Computed values

Crystal & Symmetry & Case & Theory & Computed bandgap energy [eV] \\
\hline
intermetallic Ti4RhAg & - & (110)-cut slab, about 8 Å thick, with Cu for the outermost Rh & DFT-HSE06 & 0.00 \\
scandium hafnium phosphide ScHfP2 & #141 & (110)-oriented surface, 7.4 Å film & HISS & 0.00 \\
barium copper silver oxide Ba2CuAg3O4 & #12 & - & DFT-HSE06 & 3.03 \\
AgCu6 & Immm & - & DFT-HSE06 & 0.00 \\